{"compound": "Sc₂SSe₂", "space_group": "Immm, No. 71", "method": "HSE12s", "calculated largest gap near EF [eV]": 1.305, "calculated E_gap (HOMO-LUMO) [eV]": 1.305}
{"compound": "Rh₄PtGa₅", "space_group": "P4/mmm, No. 123", "method": "SOGGA", "DOS near EF (about ±0.4 eV) [states/eV per atom]": 0.347}
{"compound": "CaIn₃", "space_group": "P6₃/mmc, No. 194", "system": "neutral antisite Ca on the In sublattice, 24-site supercell", "method": "DFT-r2SCAN", "DOS near EF (about ±0.4 eV) [states/eV per atom]": 0.486}
{"compound": "Ca₂Ag", "space_group": "I4/mmm, No. 139", "system": "(100) facet, 3.7 Å slab", "method": "DFT-HSE06", "remark": "doubtful", "DOS near EF (about ±0.2 eV) [states/eV per atom]": 0.493}
{"compound": "michenerite (PdBiTe)", "system": "(001) facet, 6.6 Å slab", "method": "PET-OMAD-S (machine-learned potential)", "surface formation energy [J/m²]": 0.52}
{"compound": "Ca2Ir4ZnP3", "space_group": "P-4m2", "system": "neutral Ir vacancy (site 3 of 3), 30-atom cell, from the pure elements", "method": "DFT-PBEsol", "defect formation energy [eV]": -0.01}
{"compound": "BaTaSe3", "space_group": "P63/mmc", "system": "Sr substituting for Ba, 1 in 6", "method": "DFT-r2SCAN", "unit-cell parameter a [Å]": 7.266, "c [Å]": 5.857, "mean dopant–neighbour distance over the 12 closest atoms [Å]": 3.583, "ΔV/V (per-atom volumes) [%]": 0.340}
{"compound": "Ni₂SeS₃", "space_group": "P3̄m1, No. 164", "method": "HISS", "DOS near EF (about ±0.4 eV) [states/eV per atom]": 0.269}
{"compound": "HgZnC₄N₄S₄", "space_group": "P1, No. 1", "system": "P dopant on a S site, 1/8 substitution", "method": "DFT-HSE06", "remark": "doubtful", "calculated largest gap near EF [eV]": 1.929}
{"compound": "V2Pd9Al", "space_group": "P4/mmm", "system": "Ta substituting for V, 1 in 8", "method": "DFT-r2SCAN", "unit-cell parameter a [Å]": 3.866, "c [Å]": 11.70, "mean dopant–neighbour distance over the 12 closest atoms [Å]": 2.740, "ΔV/V (per-atom volumes) [%]": 0.524}
{"compound": "RbCaSb", "space_group": "P4/nmm", "system": "(100) surface, 10.7 Å film", "method": "DFT-r2SCAN", "valence band maximum below the vacuum level [eV]": 3.36}
{"compound": "CaMg₂S₃", "space_group": "P3̄m1, No. 164", "system": "neutral native Mg interstitial, 24-site supercell", "method": "DFT-HSE06", "remark": "doubtful: the moment doesn't fit the electron count, so bands are partly filled on this k-mesh", "calculated largest gap near EF [eV]": 2.528, "calculated E_gap (HOMO-LUMO) [eV]": 0.000, "total spin magnetic moment of the cell [Bohr magnetons]": 1.5, "largest local magnetic moment (spin contribution) [Bohr magnetons]": 0.168}
{"compound": "Rb₂ReBr₆", "space_group": "Fm3̄m, No. 225", "system": "(110) facet, 11.1 Å slab", "method": "DFT-r2SCAN", "remark": "not the ground state", "valence band maximum below the vacuum level [eV]": 6.10}
{"compound": "Mg₂InGa", "space_group": "P4/mmm, No. 123", "system": "neutral missing Ga atom, 32-site supercell", "method": "GAM", "DOS near EF (about ±0.4 eV) [states/eV per atom]": 0.405}
{"compound": "Sr₄RuFe₃O₁₂", "space_group": "P4/mmm, No. 123", "system": "neutral missing Fe atom (site 1 of 3), 40-site supercell", "method": "DFT-r2SCAN", "average outward movement of the atoms coordinating the defect site [Å]": 0.256, "max. displacement of host atoms [Å]": 0.357}
{"compound": "CaAuSb", "system": "(101̄0) slab, ≈8 Å thick, Au → Ag substitution at the outermost Au sites", "method": "DFT-HSE06", "calculated direct band gap [eV]": 0.508}